According to rev-vdW-DF2//r2SCAN+rVV10, the reaction PH2C(CH3)3(g) → PHC(CH3)3* + H* (dissociative adsorption) at the two atoms of one dimer (bare Si and bare Si) on unpassivated, adsorbate-free Si(001) surface, 2×1 (2.36 nm² surface cell) (remark: r2SCAN+rVV10 missed its lab check on barriers) has an E<sub>a</sub> (relative to the adsorbed state) of 0.74 eV, a transition-state energy relative to the separated reactants of -0.86 eV and an E<sub>a</sub>,rev of 1.41 eV. According to r2SCAN+rVV10, the etch step *ZnF + HF(g) → *ZnF-F + H (on 1 O) (HF splitting its H-F bond) on fluorinated wurtzite ZnO(0001), with 5.6 bridging F per nm² (at a site with one O that starts bonded to Zn at 1.93, Zn at 1.93, Zn at 1.93 and Zn at 1.98 Å, 1.08 nm² cell) (remark: not checked against measurements; a barrierless path may exist; the polar slab has an unscreened field) has a forward barrier from the adsorbed state of 1.16 eV, a transition-state energy relative to the separated reactants of 0.14 eV and an E<sub>a</sub>,rev of 0.52 eV. According to optB88-vdW//r2SCAN+rVV10, the reaction PH2(tBu) → PH2* + tBu* (opening one of the surface's Si-O bonds; PH2(tBu) = (tert-butyl)phosphine) on dried a-SiO<sub>2</sub> with strained, exposed Si sites and 1.4 free OH/nm² (1.45 nm² supercell) (remark: r2SCAN+rVV10 missed its lab check on barriers; one patch of a glass that a learned potential made; the slab has a lower form) has an activation energy E<sub>a</sub> referenced to the adsorbed state of 1.96 eV and a transition-state energy relative to the separated reactants of 0.61 eV. According to HSE06-D3(BJ)//r2SCAN+rVV10 with a ωB97M-V cluster correction, the etch step (*N)2(*NH)SiCl + HF(g) + H2O(g) → (*N)2(*NH)SiF + HCl(g) + H2O(g) (HF replacing Cl, with H2O as the proton's relay) on β-Si3N4(0001) with 6.0 NH2 and 6.0 NH per nm² (1.50 nm² cell) (remark: r2SCAN+rVV10 missed its lab check on barriers) has a forward barrier from the adsorbed state of 1.77 eV, a transition-state energy relative to the separated reactants of 0.72 eV and a reverse barrier height measured from the adsorbed product state of 1.91 eV. At the r2SCAN+rVV10 level, the reaction O-[C4H12NSi]* + Hf(NEtMe)4 → O-Hf(NEtMe)3* + [C4H12NSi]NEtMe (Hf(NEtMe)4 = tetrakis(ethylmethylamido)hafnium) at a full inhibitor layer of bis(dimethylamino)dimethylsilane (bound by SiMe2(NMe2)2 + H* → SiC4H12N* + C2H7N; 1.7 per nm²), less one molecule per cell, on amorphous HfO<sub>2</sub> surface bearing 6.7 OH groups per nm² (1.19 nm² supercell) (remark: not checked against measurements; crowded by its periodic images; from a constrained structure, not a true saddle; one patch of a glass that a learned potential made) shows an activation energy E<sub>a</sub> referenced to the adsorbed state of 1.30 eV. According to r2SCAN+rVV10, the etch step (*Ge)2(*GeCl)GeCl + Cl(g) → (*Ge)2GeCl2 + *GeCl• (Cl• breaking the Ge-Ge dimer bond) on dimer-reconstructed Ge(100)-(2×1) surface with each dimer atom capped by one Cl (1.28 nm² surface cell) (remark: this method missed its lab check on barriers; no saddle was found; semilocal DFT tends to lower or remove radicals' barriers) has a barrier height measured from the initial state of the reaction path of 0.00 eV. At the r2SCAN on r2SCAN+rVV10 geometries level, the reaction Si-H + H2 → Si-H + H2 of one molecule with one Si-H bond in hydrogenated amorphous silicon, with 10% H (modelled as H12Si108) (mean over 3 typical bonds) (remark: barely checked against measurements; a learned potential made the glass; probably about 0.2 eV too low, to judge by coupled cluster on molecules) shows a transition-state energy above the molecule's lowest state beside the bond of 2.30 eV. According to r2SCAN+rVV10, the reaction O-H* + SiMe3(NMe2) → O-SiMe3* + HNMe2 (first ligand exchange) on hydroxylated bixbyite Y<sub>2</sub>O<sub>3</sub>(111), OH_br density = 3.1 nm⁻² (br = bridging) (1.94 nm² surface cell) (remark: this method missed its lab check on barriers) has an E<sub>a</sub> (relative to the adsorbed state) of 0.99 eV, a transition-state energy relative to the separated reactants of 0.15 eV, an activation energy of the reverse reaction starting from the adsorbed products of 2.25 eV and an overall kinetic barrier for reaction and desorption (largest cumulative climb between any state and a later one) of 0.99 eV. According to rev-vdW-DF2//r2SCAN+rVV10, the reaction BuNH2 → C4H10N* + H* (by C-H scission; BuNH2 = butylamine) on bare (110) face of tungsten (1.13 nm² supercell) (remark: r2SCAN+rVV10 missed its lab check on barriers) has an activation energy E<sub>a</sub> referenced to the adsorbed state of 0.58 eV and a transition-state energy relative to the separated reactants of -1.02 eV. According to r2SCAN+rVV10, the ligand transfer F* + AlCl(CH3)2 → Cl* + AlF(CH3)2, which hands Cl to a top Al atom (originally bonded to 3 O and 3 F; already with 1 Cl in place of as many F) on fluorinated α-Al2O3(0001), with 15.3 F per nm² (1.37 nm² cell) (remark: this method missed its lab check on barriers; a lower path may exist; a surface atom is also pulled from its site) has an activation energy E<sub>a</sub>, referenced to the adsorbed state of 1.39 eV, a transition-state energy relative to the separated reactants of 0.98 eV and a backward barrier from an intermediate of 0.59 eV. According to optB88-vdW//r2SCAN+rVV10, the reaction toluidine → C7H8N* + H* (by C-H scission; toluidine = p-toluidine) on bare (0001) face of ruthenium (1.01 nm² supercell) (remark: r2SCAN+rVV10 missed its lab check on barriers) has an activation energy E<sub>a</sub> referenced to the adsorbed state of 0.86 eV and a transition-state energy relative to the separated reactants of -2.00 eV. According to HSE06-D3(BJ)//r2SCAN+rVV10, the reaction Si-H* + SiMe3(NMe2) → Si-SiMe3* + HNMe2 (ligand exchange on a hydrogen-ended surface) on Si<sub>0.5</sub>Ge<sub>0.5</sub>(100)-(2×1) slab whose dimer atoms each carry one H (1.22 nm² surface cell) (remark: not checked against measurements; one random arrangement of the alloy) has an E<sub>a</sub> (relative to the adsorbed state) of 1.12 eV, a transition-state energy relative to the separated reactants of 0.55 eV, an activation energy of the reverse reaction starting from the adsorbed products of 1.07 eV and an overall kinetic barrier for reaction and desorption (largest cumulative climb between any state and a later one) of 1.12 eV.